DFT-PBEsol run on Al substituting for Cu at the (112)[1-10] symmetric tilt grain boundary in θ-CuAl2, one antisite atom per 0.83 nm² (remark: not checked against measurements) finished: segregation energy from a substitutional site in bulk CuAl2 (negative if bound) (most stable site) = -0.20 eV